Computed values

Crystal	Space group	System	Method	Electronic DOS in a window of about ±0.2 eV centered on the Fermi energy [states/eV per atom]
VCr5(010) slab	Cmmm	6.0 Å thick layer	r²SCAN+rVV10	1.125